With r²SCAN, we obtain for a neutral S vacancy in V3S4 (space group C2/m) (site 4i at 0.12 0 0.45, S-rich) an E_f of 3.66 eV.
With r²SCAN, we obtain for a dilute Ge dopant in Ir3O8Ru (space group Immm, #71) (remark: it replaces Ru; with a chemical potential of -1.47 eV for the replaced atom) a solution energy relative to the elemental solute of -2.86 eV.
Calculations on the V_{Si}^{×} defect in NbSbSi (space group P4/nmm, #129) (silicon chemical potential at its upper limit) with r²SCAN yield an E_f of 2.49 eV.
Calculations on the V_{Se} defect in FLaSe (space group P6_3/mmc, #194) with r²SCAN with HSE06 band edges (remark: further charges may be stable) yield an emission bandwidth at 300 K for hole capture by a center of charge +1 of 0.49 eV.